Q: What does transition-state theory on r2SCAN+rVV10 give for MoCl5 adsorbed on a full inhibitor layer of butanethiol (bound by BuSH → C4H9S* + ½ H2; 6.1 per nm²) on bare Co(0001) surface (cell footprint 1.47 nm²) (remark: not checked against measurements; the adsorbed precursor is ionized, so this holds only at about one per cell; with estimated vibrations)?
A: The Arrhenius activation energy of molecular desorption at 400 °C is 1.08 eV, the lg(k_des/s⁻¹), molecular desorption, T = 250 °C is 6.4, the lg(k_des/s⁻¹), molecular desorption, T = 400 °C is 8.7 and the lg(k_des/s⁻¹), molecular desorption, T = 550 °C is 10.2.

Q: What does transition-state theory on optB88-vdW//r2SCAN+rVV10 give for tetrakis(dimethylamido)hafnium adsorbed on a full inhibitor layer of ethanol (bound by EtOH → C2H5O* + H*; 5.1 per nm²), less one molecule per cell, on bare TiSi₂ (C54) (001) (cell footprint 1.57 nm²) (remark: not checked against measurements; the slab has a lower form; with estimated vibrations)?
A: The Arrhenius activation energy of molecular desorption at 250 °C is 0.93 eV, the lg(k_des/s⁻¹), molecular desorption, T = 150 °C is 7.9, the lg(k_des/s⁻¹), molecular desorption, T = 250 °C is 10.1 and the lg(k_des/s⁻¹), molecular desorption, T = 350 °C is 11.5.

Q: What does transition-state theory on r2SCAN+rVV10 give for MoCl5 adsorbed on a full inhibitor layer of phenol (bound by phenol → C6H5O* + ½ H2; 5.6 per nm²) on bare TiN(100) surface (cell footprint 1.78 nm²) (remark: not checked against measurements; its electronic state is in doubt; the adsorbed precursor is ionized, so this holds only at about one per cell; with estimated vibrations)?
A: The Arrhenius activation energy of molecular desorption at 400 °C is 1.17 eV, the log10 of the prefactor of molecular desorption in s⁻¹ at 400 °C is 16.8, the lg(k_des/s⁻¹), molecular desorption, T = 250 °C is 5.6, the lg(k_des/s⁻¹), molecular desorption, T = 400 °C is 8.1 and the lg(k_des/s⁻¹), molecular desorption, T = 550 °C is 9.7.

Q: What does transition-state theory on r2SCAN+rVV10 give for bis(ethylcyclopentadienyl)ruthenium adsorbed on a full inhibitor layer of butanethiol (bound by BuSH → C4H9S* + H*; 2.5 per nm²), less one molecule per cell, on bare TiC(100) surface (cell footprint 1.21 nm²) (remark: not checked against measurements; with estimated vibrations)?
A: The Arrhenius activation energy of molecular desorption at 250 °C is 1.11 eV, the log10 of the prefactor of molecular desorption in s⁻¹ at 250 °C is 18.2, the lg(k_des/s⁻¹), molecular desorption, T = 150 °C is 5.0, the lg(k_des/s⁻¹), molecular desorption, T = 250 °C is 7.5 and the lg(k_des/s⁻¹), molecular desorption, T = 350 °C is 9.2.